Calculated properties

## chalcopyrite MgSiN2, (110) face, 6.5 Å film
AM05 results
remark: doubtful: it includes the strain energy of another functional's geometry
γ_surf: 2.08 J/m²